Relaxed structures from a DFT study of Ti at the Σ5 (310)[001] symmetric tilt grain boundary in fcc Al

They can include metastable forms and reference structures, such as a clean host or a free molecule. Learned potentials proposed many of the starting structures, and made any amorphous part.

A periodic cell (Al175Ti), relaxed in r2SCAN with the first 24 atoms held:
176
Lattice="7.9893 6.3161 0 -7.9893 6.3161 0 0 0 28.652" pbc="T T T"
Al -0.998 0.87 0
Al -2.996 2.927 0
Al 0.999 2.927 0
Al -4.993 7.186 0
Al -0.999 7.186 0
Al 2.996 7.186 0
Al -2.996 9.243 0
Al 0.999 9.243 0
Al -2.996 5.407 1.286
Al 0.999 5.407 1.286
Al 4.993 5.407 1.286
Al 0.999 11.723 1.286
Al -0.998 3.461 1.794
Al 2.996 3.46 1.794
Al -0.999 9.777 1.794
Al 2.996 9.777 1.794
Al -0.998 3.461 26.858
Al 2.996 3.46 26.858
Al -0.999 9.777 26.858
Al 2.996 9.777 26.858
Al -2.996 5.407 27.366
Al 0.999 5.407 27.366
Al 4.993 5.407 27.366
Al 0.999 11.723 27.366
Al 0.996 1.565 2.379
Al -2.993 7.882 2.365
Al 1.003 7.882 2.377
Al 4.996 7.88 2.377
Al -4.998 6.012 3.04
Al -0.992 6.016 3.037
Al 2.994 6.016 3.043
Al 6.995 6.015 3.047
Al -2.991 4.086 3.72
Al 1.007 4.086 3.723
Al 4.998 4.082 3.711
Al 1 10.401 3.724
Al -0.992 2.201 4.298
Al -4.99 8.511 4.283
Al -0.994 8.511 4.283
Al 3 8.518 4.297
Al -2.99 6.624 4.928
Al 5 6.626 4.947
Al -6.992 6.623 4.959
Al 1.013 6.623 4.955
Al -4.986 4.735 5.576
Al -0.987 4.735 5.575
Al 3.008 4.724 5.58
Al -0.994 11.041 5.58
Al -2.986 2.84 6.205
Al 1.004 2.827 6.211
Al -2.99 9.133 6.184
Al 1.008 9.145 6.213
Al -0.991 0.929 6.846
Al 3.016 7.245 6.848
Al -4.976 7.258 6.831
Al -0.993 7.256 6.831
Al 5.003 5.337 7.493
Al -2.987 5.365 7.476
Al 1.006 5.353 7.497
Al 1.013 11.67 7.497
Al -0.995 3.463 8.101
Al 3.015 3.457 8.111
Al -0.995 9.772 8.114
Al 3.02 9.779 8.1
Al 1.016 1.561 8.745
Al -2.982 7.894 8.745
Al 1.009 7.874 8.747
Al 5.005 7.883 8.733
Al -4.96 5.981 9.374
Al -1.005 5.975 9.376
Al 3.023 5.955 9.369
Al 6.993 5.953 9.369
Al -2.979 4.076 10.025
Al 0.988 4.075 10.024
Ti 5.009 4.083 9.993
Al 1.044 10.39 10.021
Al -0.999 2.176 10.595
Al -4.96 8.523 10.591
Al -1.002 8.52 10.591
Al 3.032 8.497 10.597
Al 5.013 6.545 11.278
Al -6.969 6.558 11.278
Al -2.976 6.562 11.29
Al 1.016 6.56 11.28
Al -4.953 4.699 11.943
Al -1.002 4.698 11.945
Al 3.036 4.7 11.9
Al -0.996 11.012 11.899
Al -2.975 2.781 12.535
Al 1.013 2.814 12.502
Al 1.02 9.133 12.503
Al -2.978 9.151 12.486
Al -4.974 7.177 13.041
Al -0.986 7.179 13.04
Al -0.959 0.835 13.061
Al 2.999 7.15 13.058
Al -0.967 3.368 14.314
Al 3.022 3.39 14.31
Al -0.988 9.706 14.309
Al 3.004 9.687 14.315
Al -2.976 5.41 14.416
Al 1.004 5.445 14.523
Al 5.009 5.457 14.525
Al 1.028 11.761 14.531
Al -0.977 0.94 15.637
Al -4.959 7.257 15.624
Al -0.998 7.257 15.622
Al 3.007 7.258 15.634
Al -2.982 2.871 16.133
Al 1.022 2.864 16.132
Al -2.981 9.191 16.148
Al 1.004 9.184 16.132
Al -4.981 4.754 16.704
Al -0.982 4.755 16.701
Al 3.011 4.755 16.713
Al -0.987 11.071 16.717
Al -6.972 6.621 17.375
Al -2.981 6.616 17.377
Al 1.009 6.62 17.372
Al 5.007 6.622 17.38
Al -0.985 2.238 18.061
Al -4.984 8.551 18.062
Al -0.984 8.55 18.06
Al 3.004 8.553 18.061
Al -2.984 4.115 18.637
Al 1.009 4.117 18.635
Al 5.006 4.117 18.646
Al 1.012 10.434 18.637
Al -4.985 5.999 19.275
Al -0.986 6.001 19.275
Al 3.005 6.004 19.276
Al 7.003 6.004 19.277
Al 1.009 1.582 19.913
Al -2.984 7.895 19.913
Al 1.01 7.897 19.911
Al 5.006 7.897 19.912
Al 3.004 9.799 20.55
Al -0.989 3.482 20.552
Al 3.004 3.483 20.553
Al -0.988 9.799 20.552
Al -2.987 5.381 21.173
Al 1.007 5.381 21.173
Al 5.003 5.382 21.174
Al 1.008 11.696 21.172
Al -0.992 0.955 21.819
Al -4.988 7.273 21.818
Al -0.993 7.273 21.818
Al 3.001 7.271 21.818
Al -2.991 2.85 22.44
Al 1.004 2.851 22.442
Al -2.992 9.168 22.441
Al 1.004 9.166 22.441
Al -4.991 4.752 23.076
Al -0.994 4.751 23.076
Al 2.999 4.752 23.08
Al -0.994 11.067 23.079
Al -6.986 6.645 23.711
Al -2.991 6.646 23.708
Al 1.003 6.646 23.709
Al 4.998 6.646 23.71
Al -0.994 2.215 24.355
Al -4.991 8.529 24.356
Al -0.996 8.529 24.356
Al 2.998 8.532 24.357
Al -2.992 4.097 24.929
Al 1.003 4.095 24.932
Al 4.997 4.098 24.929
Al 1.002 10.412 24.932
Al -4.991 6.03 25.615
Al -0.997 6.029 25.616
Al 2.997 6.029 25.617
Al 6.995 6.028 25.617
Al 1.001 1.572 26.276
Al -2.995 7.889 26.275
Al 0.999 7.887 26.275
Al 4.994 7.887 26.275

A slab (Al175Ti), relaxed in r2SCAN with the first 24 atoms held:
176
Lattice="7.9893 6.3161 0 -7.9893 6.3161 0 0 0 40.44" pbc="T T F"
Al -0.998 3.526 19.047
Al 2.997 3.526 19.047
Al -0.998 9.842 19.047
Al 2.997 9.842 19.047
Al -2.995 5.48 19.573
Al 0.999 5.48 19.573
Al 4.994 5.48 19.573
Al 0.999 11.796 19.573
Al -2.995 2.933 20.843
Al 0.999 2.933 20.843
Al -2.995 9.249 20.843
Al 0.999 9.249 20.843
Al -0.998 0.877 21.005
Al -4.992 7.193 21.005
Al -0.998 7.193 21.005
Al 2.997 7.193 21.005
Al -2.995 5.362 22.151
Al 0.999 5.362 22.151
Al 4.994 5.362 22.151
Al 0.999 11.678 22.151
Al -0.998 3.425 22.66
Al 2.997 3.425 22.66
Al -0.998 9.741 22.66
Al 2.997 9.741 22.66
Al -0.992 3.563 6.561
Al 3.004 3.563 6.565
Al -0.992 9.879 6.565
Al 3.005 9.881 6.562
Al -2.987 5.394 7.041
Al 1.007 5.392 7.044
Al 5.002 5.394 7.043
Al 1.008 11.71 7.043
Al -0.991 1.014 7.597
Al -4.984 7.33 7.598
Al -0.991 7.33 7.599
Al 3.004 7.33 7.599
Al -2.987 2.883 8.356
Al 1.006 2.882 8.357
Al -2.987 9.198 8.357
Al 1.007 9.199 8.357
Al -4.987 4.794 9.004
Al -0.994 4.793 9.003
Al 3.001 4.795 9.005
Al -0.994 11.112 9.004
Al -6.983 6.678 9.565
Al -2.989 6.678 9.565
Al 1.005 6.678 9.565
Al 5 6.679 9.565
Al -0.992 2.225 10.223
Al -4.987 8.541 10.223
Al -0.992 8.541 10.224
Al 3.002 8.541 10.223
Al -2.991 4.115 10.871
Al 1.004 4.114 10.872
Al 4.999 4.114 10.873
Al 1.004 10.43 10.872
Al -4.985 6.021 11.489
Al -0.991 6.021 11.489
Al 3.005 6.021 11.491
Al 6.998 6.021 11.49
Al 1.003 1.593 12.112
Al -2.99 7.909 12.111
Al 1.005 7.91 12.113
Al 4.999 7.91 12.112
Al -0.993 3.5 12.753
Al 3.002 3.499 12.754
Al -0.993 9.815 12.754
Al 3.002 9.816 12.752
Al -2.993 5.414 13.377
Al 1.003 5.414 13.379
Al 4.997 5.415 13.379
Al 1.002 11.73 13.38
Al -0.998 0.993 14.021
Al -4.992 7.308 14.02
Al -0.998 7.309 14.02
Al 2.998 7.309 14.021
Al -2.993 2.891 14.643
Al 1 2.89 14.644
Al -2.994 9.206 14.644
Al 1.001 9.206 14.645
Al -4.989 4.795 15.268
Al -0.994 4.795 15.268
Al 3 4.795 15.27
Al -0.994 11.111 15.269
Al -6.986 6.69 15.905
Al -2.991 6.689 15.903
Al 1.004 6.691 15.904
Al 4.998 6.691 15.904
Al -0.996 2.264 16.552
Al -4.99 8.577 16.554
Al -0.996 8.577 16.554
Al 3 8.578 16.553
Al -2.993 4.155 17.124
Al 1.002 4.154 17.125
Al 4.997 4.157 17.125
Al 1.003 10.471 17.125
Al -4.991 6.08 17.803
Al -0.997 6.079 17.803
Al 2.997 6.08 17.803
Al 6.993 6.081 17.804
Al 0.997 1.626 18.452
Al -2.996 7.942 18.456
Al 1 7.941 18.453
Al 4.993 7.941 18.455
Al 0.996 1.536 23.237
Al -2.993 7.852 23.223
Al 1.003 7.853 23.238
Al 4.998 7.853 23.236
Al -4.994 5.985 23.894
Al -0.994 5.986 23.893
Al 2.997 5.985 23.899
Al 6.995 5.985 23.9
Al -2.995 4.052 24.578
Al 1.005 4.053 24.578
Al 4.995 4.054 24.569
Al 0.997 10.367 24.579
Al -4.99 8.48 25.146
Al -0.998 8.482 25.147
Al -0.995 2.168 25.164
Al 2.996 8.487 25.16
Al -6.997 6.594 25.809
Al -2.995 6.597 25.778
Al 1.008 6.594 25.806
Al 4.994 6.598 25.797
Al -4.998 4.704 26.428
Al -0.993 4.704 26.427
Al 3.004 4.688 26.439
Al -1.007 11.006 26.436
Al -2.996 9.104 27.042
Al -2.996 2.806 27.057
Al 1.001 2.794 27.067
Al 0.999 9.111 27.069
Al -1.003 0.886 27.699
Al -4.98 7.22 27.689
Al -1.004 7.219 27.69
Al 3.013 7.201 27.701
Al -2.992 5.32 28.326
Al 1.001 5.305 28.351
Al 4.996 5.289 28.358
Al 1.005 11.623 28.352
Al 3.014 9.737 28.949
Al -1.004 3.421 28.951
Al 3.02 3.418 28.981
Al -1.013 9.734 28.984
Al 1.01 1.521 29.582
Al 1.001 7.834 29.583
Al 4.997 7.837 29.579
Al -2.988 7.86 29.605
Al -4.967 5.938 30.227
Al -1.019 5.935 30.229
Al 3.01 5.915 30.232
Al 6.983 5.914 30.233
Al -2.993 4.047 30.884
Al 0.967 4.056 30.877
Ti 4.999 4.072 30.919
Al 1.039 10.372 30.876
Al -1.009 2.162 31.443
Al 3.014 8.479 31.445
Al -4.983 8.502 31.456
Al -1 8.501 31.457
Al -2.989 6.527 32.091
Al -6.974 6.568 32.074
Al 0.995 6.568 32.079
Al 4.999 6.554 32.108
Al -1.015 4.666 32.849
Al 2.974 4.711 32.794
Al -0.963 11.026 32.793
Al -4.965 4.665 32.852
Al -2.991 8.991 33.344
Al -2.989 2.702 33.422
Al 1.016 2.767 33.389
Al 0.992 9.083 33.387
Al -0.925 0.937 33.902
Al -4.997 7.196 33.875
Al -0.984 7.196 33.875
Al 2.935 7.253 33.902

A slab (Al175Ti), relaxed in r2SCAN with the first 24 atoms held:
176
Lattice="7.9893 6.3161 0 -7.9893 6.3161 0 0 0 40.44" pbc="T T F"
Al -0.998 3.526 19.047
Al 2.997 3.526 19.047
Al -0.998 9.842 19.047
Al 2.997 9.842 19.047
Al -2.995 5.48 19.573
Al 0.999 5.48 19.573
Al 4.994 5.48 19.573
Al 0.999 11.796 19.573
Al -2.995 2.933 20.843
Al 0.999 2.933 20.843
Al -2.995 9.249 20.843
Al 0.999 9.249 20.843
Al -0.998 0.877 21.005
Al -4.992 7.193 21.005
Al -0.998 7.193 21.005
Al 2.997 7.193 21.005
Al -2.995 5.362 22.151
Al 0.999 5.362 22.151
Al 4.994 5.362 22.151
Al 0.999 11.678 22.151
Al -0.998 3.425 22.66
Al 2.997 3.425 22.66
Al -0.998 9.741 22.66
Al 2.997 9.741 22.66
Al -0.971 3.496 6.512
Al 2.978 9.814 6.513
Al 3.008 3.486 6.553
Al -1 9.805 6.555
Al -2.99 5.315 7.042
Al 0.997 5.334 7.01
Al 5.001 5.338 7.004
Al 1.017 11.65 7.01
Al -1.019 0.986 7.584
Al -4.992 7.274 7.594
Al -0.983 7.274 7.594
Al 3.025 7.301 7.581
Al -2.99 2.866 8.371
Al 0.998 2.853 8.361
Al -2.989 9.159 8.355
Al 1.011 9.169 8.362
Al -4.997 4.757 8.989
Al -0.982 4.757 8.99
Al 3.021 4.765 8.978
Al -1.013 11.081 8.977
Al 5.001 6.656 9.535
Al -7.003 6.652 9.551
Al -2.99 6.653 9.571
Al 1.02 6.65 9.553
Al -1.024 2.249 10.22
Al -4.974 8.536 10.229
Al -1.004 8.532 10.231
Al 3.03 8.565 10.218
Al 1.031 4.116 10.86
Al 4.999 4.116 10.864
Ti -2.991 4.177 10.869
Al 0.976 10.431 10.859
Al -4.989 6.023 11.484
Al -0.988 6.023 11.483
Al 3.026 6.04 11.472
Al 6.97 6.035 11.472
Al 0.995 1.606 12.103
Al -2.993 7.929 12.119
Al 1.015 7.926 12.104
Al 5.001 7.957 12.088
Al -1.005 3.518 12.735
Al 3.011 9.834 12.738
Al 3.009 3.517 12.76
Al -0.999 9.836 12.76
Al -2.993 5.409 13.363
Al 1.013 5.422 13.359
Al 4.996 5.437 13.377
Al 0.995 11.739 13.36
Al -1.005 1.009 14.019
Al -4.983 7.316 14.007
Al -1.001 7.314 14.01
Al 3.008 7.326 14.019
Al 1.001 2.895 14.636
Al -2.991 9.221 14.649
Al 1.003 9.209 14.639
Al -2.994 2.886 14.661
Al -4.982 4.791 15.262
Al -0.999 4.791 15.264
Al 3.002 4.803 15.268
Al -0.992 11.119 15.267
Al -6.978 6.688 15.89
Al -2.99 6.694 15.9
Al 1 6.688 15.885
Al 5 6.691 15.916
Al -4.991 8.58 16.55
Al -0.992 8.578 16.548
Al -0.997 2.257 16.562
Al 3.002 8.576 16.564
Al -2.992 4.154 17.134
Al 0.998 4.154 17.121
Al 4.997 4.153 17.125
Al 1.006 10.47 17.121
Al -4.993 6.082 17.799
Al -0.992 6.079 17.797
Al 2.995 6.075 17.801
Al 6.997 6.075 17.802
Al 1.002 1.624 18.454
Al -2.995 7.938 18.453
Al 0.997 7.94 18.453
Al 4.996 7.941 18.467
Al 1.002 1.539 23.232
Al -2.993 7.854 23.231
Al 1 7.854 23.231
Al 4.996 7.856 23.231
Al -4.991 5.987 23.89
Al -0.996 5.987 23.89
Al 2.999 5.987 23.891
Al 6.993 5.987 23.89
Al -2.994 4.054 24.575
Al 1.001 4.051 24.574
Al 4.995 4.051 24.574
Al 1.001 10.368 24.573
Al -0.999 2.167 25.157
Al -4.991 8.484 25.16
Al -0.998 8.485 25.159
Al 2.999 8.483 25.158
Al -6.992 6.595 25.79
Al -2.997 6.594 25.79
Al 0.998 6.595 25.79
Al 4.993 6.594 25.792
Al -4.995 4.693 26.424
Al -1.002 4.693 26.425
Al 2.994 4.693 26.427
Al -1.002 11.009 26.425
Al -2.997 2.789 27.062
Al 0.998 2.789 27.063
Al -2.996 9.105 27.064
Al 0.998 9.106 27.063
Al -0.998 0.879 27.687
Al -4.99 7.196 27.688
Al -0.999 7.196 27.687
Al 2.999 7.195 27.688
Al -2.994 5.294 28.328
Al 1 5.294 28.329
Al 4.995 5.295 28.33
Al 1.001 11.61 28.328
Al -0.995 3.401 28.951
Al 3.001 3.401 28.953
Al -0.995 9.718 28.953
Al 3.001 9.717 28.95
Al 1 1.494 29.575
Al -2.994 7.81 29.576
Al 1 7.811 29.575
Al 4.994 7.81 29.575
Al -4.992 5.923 30.22
Al -0.999 5.923 30.22
Al 2.997 5.924 30.221
Al 6.99 5.924 30.22
Al -2.995 4.057 30.877
Al 1 4.057 30.878
Al 4.994 4.058 30.88
Al 0.999 10.374 30.878
Al -0.998 2.173 31.442
Al -4.992 8.489 31.443
Al -0.999 8.49 31.443
Al 2.996 8.489 31.441
Al -6.987 6.576 32.087
Al -2.993 6.577 32.087
Al 1.002 6.576 32.088
Al 4.997 6.577 32.088
Al -4.992 4.708 32.843
Al -0.998 4.708 32.843
Al 2.998 4.708 32.847
Al -0.998 11.024 32.846
Al -2.996 2.77 33.401
Al 1 2.77 33.399
Al -2.995 9.087 33.403
Al 0.999 9.086 33.4
Al -0.996 0.941 33.884
Al -4.992 7.255 33.884
Al -0.998 7.256 33.886
Al 2.997 7.257 33.884

A slab (Al175Ti), relaxed in r2SCAN with the first 24 atoms held:
176
Lattice="7.9893 6.3161 0 -7.9893 6.3161 0 0 0 40.44" pbc="T T F"
Al -0.998 3.526 19.047
Al 2.997 3.526 19.047
Al -0.998 9.842 19.047
Al 2.997 9.842 19.047
Al -2.995 5.48 19.573
Al 0.999 5.48 19.573
Al 4.994 5.48 19.573
Al 0.999 11.796 19.573
Al -2.995 2.933 20.843
Al 0.999 2.933 20.843
Al -2.995 9.249 20.843
Al 0.999 9.249 20.843
Al -0.998 0.877 21.005
Al -4.992 7.193 21.005
Al -0.998 7.193 21.005
Al 2.997 7.193 21.005
Al -2.995 5.362 22.151
Al 0.999 5.362 22.151
Al 4.994 5.362 22.151
Al 0.999 11.678 22.151
Al -0.998 3.425 22.66
Al 2.997 3.425 22.66
Al -0.998 9.741 22.66
Al 2.997 9.741 22.66
Al -0.993 3.566 6.562
Al 3.001 3.565 6.562
Al -0.994 9.882 6.561
Al 3.002 9.881 6.562
Al -2.989 5.396 7.041
Al 1.006 5.396 7.041
Al 5 5.395 7.042
Al 1.005 11.711 7.041
Al -0.992 1.017 7.599
Al -4.988 7.332 7.597
Al -0.993 7.332 7.596
Al 3.003 7.332 7.596
Al -2.989 2.884 8.356
Al 1.005 2.885 8.355
Al -2.99 9.2 8.356
Al 1.005 9.2 8.355
Al -4.99 4.796 9.002
Al -0.995 4.797 9.002
Al 2.999 4.796 9.002
Al -0.995 11.112 9.003
Al -6.986 6.68 9.563
Al -2.991 6.679 9.563
Al 1.004 6.68 9.563
Al 4.998 6.68 9.564
Al -0.994 2.227 10.223
Al -4.989 8.543 10.222
Al -0.994 8.543 10.222
Al 3.001 8.543 10.221
Al -2.992 4.116 10.87
Al 1.003 4.116 10.871
Al 4.997 4.116 10.871
Al 1.003 10.432 10.871
Al -4.986 6.023 11.489
Al -0.992 6.023 11.488
Al 3.003 6.023 11.488
Al 6.998 6.023 11.489
Al 1.004 1.595 12.111
Al -2.992 7.91 12.111
Al 1.003 7.911 12.111
Al 4.997 7.911 12.111
Al -0.995 3.501 12.753
Al 3.001 3.5 12.752
Al -0.995 9.817 12.752
Al 3.001 9.817 12.752
Al -2.993 5.415 13.378
Al 1.001 5.415 13.377
Al 4.997 5.415 13.378
Al 1.002 11.732 13.378
Al -0.998 0.993 14.019
Al -4.993 7.31 14.02
Al -0.999 7.31 14.02
Al 2.996 7.31 14.018
Al -2.994 2.891 14.642
Al 1.001 2.891 14.642
Al -2.994 9.208 14.644
Al 1.001 9.207 14.644
Al -4.989 4.796 15.267
Al -0.994 4.796 15.269
Al 3 4.796 15.267
Al -0.994 11.112 15.268
Al -6.986 6.692 15.903
Al -2.991 6.692 15.902
Al 1.004 6.691 15.904
Al 4.998 6.691 15.902
Al -0.996 2.262 16.554
Al -4.991 8.58 16.552
Al -0.996 8.579 16.554
Al 2.999 8.579 16.552
Al -2.993 4.156 17.124
Al 1.002 4.155 17.126
Al 4.997 4.155 17.125
Al 1.003 10.472 17.127
Al -4.992 6.081 17.803
Al -0.996 6.08 17.804
Al 2.998 6.079 17.801
Al 6.992 6.079 17.802
Al 0.998 1.625 18.452
Al -2.997 7.942 18.452
Al 0.999 7.941 18.453
Al 4.992 7.941 18.454
Al 1.001 1.541 23.237
Al -2.995 7.856 23.238
Al 1 7.856 23.235
Al 4.996 7.855 23.235
Al -4.992 5.988 23.893
Al -0.998 5.987 23.89
Al 2.998 5.989 23.895
Al 6.993 5.987 23.896
Al 4.996 4.048 24.578
Al -2.996 4.054 24.568
Al 1.001 4.051 24.578
Al 0.997 10.37 24.579
Al -0.995 2.172 25.159
Al -4.994 8.487 25.168
Al -0.997 8.483 25.166
Al 2.992 8.487 25.161
Al -6.987 6.596 25.8
Al -2.998 6.597 25.791
Al 0.992 6.596 25.798
Al 4.992 6.6 25.79
Al -4.996 4.691 26.422
Al -1.002 4.692 26.418
Al 2.99 4.698 26.426
Al -0.999 11.014 26.43
Al -2.997 2.796 27.05
Al 1.006 2.79 27.076
Al -2.998 9.104 27.071
Al 0.992 9.107 27.081
Al -0.992 0.895 27.685
Al -4.986 7.195 27.704
Al -1.003 7.195 27.702
Al 2.993 7.212 27.683
Al -2.995 5.303 28.317
Al 0.999 5.299 28.338
Al 4.993 5.316 28.307
Al 1.002 11.615 28.339
Al -1.003 3.432 28.959
Al 3.012 3.404 28.957
Al -1.006 9.718 28.953
Al 3.005 9.748 28.958
Al 0.994 1.507 29.596
Al -2.996 7.793 29.621
Al 1.005 7.823 29.596
Al 4.995 7.842 29.564
Al 3.008 5.94 30.204
Al 6.978 5.942 30.206
Al -4.983 5.939 30.276
Al -1.01 5.938 30.274
Al 4.992 4.084 30.848
Al -2.996 4.104 30.894
Al 1.014 4.061 30.895
Al 0.984 10.378 30.895
Al -4.985 8.48 31.443
Al -1.007 8.482 31.445
Al -1.019 2.182 31.456
Al 3.015 8.498 31.457
Al -7.062 6.577 32.102
Al 1.073 6.574 32.099
Al 4.995 6.591 32.054
Ti -2.997 6.585 32.182
Al -5.05 4.705 32.829
Al -0.941 4.701 32.822
Al 3.041 4.689 32.845
Al -1.046 11.003 32.846
Al -2.998 9.098 33.342
Al 0.961 2.736 33.428
Al -2.997 2.807 33.367
Al 1.038 9.049 33.438
Al -0.929 7.279 33.849
Al -1.077 0.927 33.898
Al 3.071 7.244 33.9
Al -5.065 7.285 33.855
